Crystal & System & Theory & Remark & Maximum energy along the proposed path relative to the separately adsorbed products [eV] \\
\hline
SiH2Cl2* → SiHCl2* + H* step on Si-terminated NbSi2(10-12) at a CH3 precoverage of 7.8 nm⁻² & supercell area of 1.53 nm² & RPBE//rev-vdW-DF2 & the surface itself rearranges; the layer rearranges into a higher form than its reference, and a lower one may exist; may include a further rebuilding of the surface; the barrier may be far too high, as the top wasn't joined to the reactant; no saddle, as the path falls straight to the products & 1.63 \\